First-principles data

Experimentally, NiP2 (pyrite, Pa-3) has a density of 4.7 g/cm³. When cubic nickel diphosphide (ISPIN = 1) is calculated with DFT (r2SCAN), the ρ is 4.98 g/cm³, the E_coh per atom is 4.23 eV/atom and the DOS at the Fermi level is 0.059 per eV per atom. We ran DFT (r2SCAN) on CdPbAs4P10 (space group No. 62) and found that its ρ is 3.98 g/cm³, its decomposition energy (negative if stable) is 20 meV/atom and its E_coh per atom is 3.14 eV/atom. When TbBeCl5 (space group No. 15) is calculated with r²SCAN+rVV10, the ρ is 3.03 g/cm³ and the decomposition energy (negative if stable) is 63 meV/atom. When calcium magnesium silicide (CaMgSi) (space group No. 62) is calculated with DFT (r2SCAN), the ρ is 2.25 g/cm³, the decomposition energy (negative if stable) is -90 meV/atom and the E_coh per atom is 3.33 eV/atom.